Simulation summary

crystal & system & functional & remark & energy to remove one atom from the cluster as an isolated adatom [eV] \\
\hline
Zn_6/α-cristobalite SiO$_2$(101) with 4.9 single Si–OH groups per nm² & lowest-energy isomer identified, without surface reaction & DFT-PBEsol & the same calculation in r2SCAN+rVV10 missed its lab check; a larger cell may hold a lower, longer shape & 0.33 \\